Calculated properties

Pd1 Pt3 S8 [C2/m, #12] by r2SCAN meta-GGA → formation energy -0.18 eV per atom
C1 Ge2 Si5 [Cm, #8], (010) surface, t_film = 3.7 Å by DFT (PBEsol) → electron affinity 4.57 eV
Al1 C2 Hf4 Se1 [P-6m2, #187], (11-20) surface, t_film = 6.6 Å by DFT-LDA → work function 3.39 eV
Sc6Hf3TiN8 [Cm] by DFT (PBEsol) → density of states within about 0.4 eV of the Fermi level 0.347 states/eV per atom, energy of mixing from Sc3Hf2N4 and Sc3Ti2N4 in the R-3m structure 5.277 meV/atom
Ir [P63/mmc], (0001) surface, 4.4 Å film by DFT (PBEsol) → work function 5.54 eV; vs experiment: Ir (fcc, Fm-3m): work function = 5.3 eV (polycrystal)
LaRhPdIn2 [P4/nmm] by r2SCAN+rVV10 → volume 22.2 Å³ per atom
Hf4ZnGeC2 [P-6m2], Ti substituting for Hf (site 2 of 2), 1 in 16 by MS1 → density of states within about 0.4 eV of the Fermi level 0.419 states/eV per atom
Al1 Ca2 Sr1 [P4mm, #99] by r2SCAN-L (remark: doubtful: it includes the strain energy of another functional's geometry) → formation energy -0.09 eV per atom
Hf2CuIn [I4/mmm], (100) surface, 6.6 Å film by HSE06 hybrid DFT → theoretical band gap 0.00 eV
O8 Ti3 V1 [P2/m, #10] by M06-SX → theoretical widest gap near the Fermi level 3.051 eV, theoretical gap between filled and empty levels 3.051 eV, largest spin moment on one atom 1.042 μB
Ir3Co [Imm2], Mn substituting for Co, 1 in 9 by PET-OMat-S (machine-learned potential) → substitution energy -0.69 eV
K2NiF4-type Ba2ZrO4, substitutional cesium on the barium site, site fraction 1/10 by r2SCAN+D3(BJ) (remark: doubtful) → net spin moment of the cell 1 μB
C1 Nb2 Se2 [P-3m1, #164], neutral native niobium interstitial, relative to the pure elements, supercell of 35 atoms by PET-OMat-S (machine-learned potential) (remark: doubtful: it includes the strain energy of another functional's geometry) → formation energy 1.22 eV
B6 Sc1 V2 [P6/mmm, #191], neutral vanadium vacancy defect, 27-atom simulation cell by r2SCAN meta-GGA → density of states within about 0.4 eV of the Fermi level 0.227 states/eV per atom
wolframite-type MgWO4 [P2/c, #13] by M08-SO → theoretical widest gap near the Fermi level 8.115 eV, theoretical gap between filled and empty levels 8.115 eV; vs experiment: band gap = 4.06 eV (wolframite, direct, optical absorption)
PtAg4 [R-3m] by DFT (PBEsol) → density of states within about 0.4 eV of the Fermi level 0.324 states/eV per atom
Sc1 Se7 Y4 [Cm, #8] by DFT-LDA → density of states within about 0.4 eV of the Fermi level 0.252 states/eV per atom
ordered CdS0.4Se0.6 [Imm2, #44], (100) surface, t_film = 8.5 Å by BEEF-vdW → ionization energy 6.07 eV
Al1 As4 B3 [R3m, #160] by HSE06 hybrid DFT → theoretical band gap 0.72 eV
Cr1 N3 Ti1 Zr1 [I4mm, #107] by PBEsol+DMFT → theoretical band gap 0.00 eV
ordered LaGa0.5Al2.5 [Amm2, #38], substitutional lead on the gallium site, site fraction 1/4 by r2SCAN meta-GGA → density of states within about 0.4 eV of the Fermi level 0.296 states/eV per atom
Mn1 Na1 O4 Rb2 [P21/m, #11], substitutional sulfur on the oxygen site (site 1 of 3), site fraction 1/16 by r2SCAN+rVV10 → net spin moment of the cell 8 μB, largest spin moment on one atom 1.546 μB
Fe1 Pd6 Zn5 [C2/m, #12], neutral zinc vacancy defect (next to 8 Pd and 4 Zn), relative to the pure elements, supercell of 24 atoms by r2SCAN meta-GGA → formation energy 1.57 eV
As3 Ga5 In1 N3 [P3m1, #156], substitutional carbon on the nitrogen site (site 1 of 3), site fraction 1/12 by r2SCAN+rVV10 → substitution energy 1.36 eV